According to r²SCAN+rVV10, tetragonal LaSnO in P4/nmm has a mean free path above which phonons carry half of the heat at 300 K (Boltzmann transport, r²SCAN) of 5.7 nm and a proportion of heat-carrying phonon scattering due to four-phonon interactions in an r2SCAN BTE calculation at 300 K of 10.3 %.
At the r²SCAN+rVV10 level, HgIn4As4Se in R3m shows a mean free path above which phonons carry half of the heat at 300 K (Boltzmann transport, r²SCAN) of 24.1 nm and a proportion of heat-carrying phonon scattering due to four-phonon interactions in an r2SCAN BTE calculation at 300 K of 29.4 %.
According to r²SCAN+rVV10, orthorhombic Sc2GaP in Cmcm has a mean free path above which phonons carry half of the heat at 300 K (Boltzmann transport, r²SCAN) of 27.6 nm and a proportion of heat-carrying phonon scattering due to four-phonon interactions in an r2SCAN BTE calculation at 300 K of 9.2 %.
At the r²SCAN+rVV10 level, triclinic In5SnSb3Te in P1 shows a mean free path above which phonons carry half of the heat at 300 K (Boltzmann transport, r²SCAN) of 158.5 nm and a proportion of heat-carrying phonon scattering due to four-phonon interactions in an r2SCAN BTE calculation at 300 K of 18.0 %.
According to r²SCAN, MgCr2S4 in Fd-3m has a mean free path above which phonons carry half of the heat at 300 K (Boltzmann transport, r²SCAN) of 140.0 nm and a proportion of heat-carrying phonon scattering due to four-phonon interactions in an r2SCAN BTE calculation at 300 K of 4.5 %.
According to r²SCAN+rVV10, trigonal Ge2Te3 in P-31m has a mean free path above which phonons carry half of the heat at 300 K (Boltzmann transport, r²SCAN) of 30.1 nm and a proportion of heat-carrying phonon scattering due to four-phonon interactions in an r2SCAN BTE calculation at 300 K of 6.0 %.
At the r²SCAN+rVV10 level, tetragonal BeCdGe2As4 in I-42m shows a mean free path above which phonons carry half of the heat at 300 K (Boltzmann transport, r²SCAN) of 221.0 nm and a proportion of heat-carrying phonon scattering due to four-phonon interactions in an r2SCAN BTE calculation at 300 K of 11.5 %.
At the r²SCAN level, orthorhombic CdGaON in Pmc21 shows a mean free path above which phonons carry half of the heat at 300 K (Boltzmann transport, r²SCAN) of 121.6 nm and a proportion of heat-carrying phonon scattering due to four-phonon interactions in an r2SCAN BTE calculation at 300 K of 8.3 %.